DFT results

| crystal | case | functional | remark | ΔGPC relative to isolated reactants (T = 25 °C) [kJ mol⁻¹] |
|---|---|---|---|---|
| aqueous-phase acid hydrolysis by H3O⁺ of the Si–O linkage in aluminum silicate modeled as the cluster SiF3-OAl(OH)2(H2O) | 3 further explicit waters, etchant at 1 mol/L, associative path | ωB97M-V/C-PCM//B3LYP-D4 | this method missed its lab check; includes the metal's uptake of water; the metal may hold too few waters; forms with a further bridge, which can be much lower, were left out | -1.1 |
| wet-etch step in which H3PO4 in water breaks the Ge-O bond of Ge(OH)3-OSiH3 (cluster model of the oxide formed on SiGe) | 4 further explicit waters, etchant at 1 mol/L, associative path | r2SCAN-D4/SMD//B3LYP-D4 | this method missed its lab check | 12.9 |
| combined attack of HF and H3O⁺ on an InF2(H2O)-OIn(OH)2(H2O) cluster representing In2O3 with In–O bond rupture in aqueous medium | 3 further explicit waters, etchant at 1 mol/L, its parts already together, a path on which the metal first binds the new group | LC-ωPBE-D3(BJ)/SMD//B3LYP-D4 | this method missed its lab check; includes the metal's uptake of water; the metal may hold too few waters; forms with a further bridge, which can be much lower, were left out | -120.5 |
| Hf–O scission reaction between HCl and a water-solvated hafnium silicate cluster (Hf(OSiH3)2(OH)-OSiH3) | 3 further explicit waters, etchant at 1 mol/L, its parts already together, a path on which the metal first binds the new group | ωB97M-V/SMD//B3LYP-D4 | this method missed its lab check; includes the metal's uptake of water; the metal may hold too few waters; forms with a further bridge, which can be much lower, were left out | -55.4 |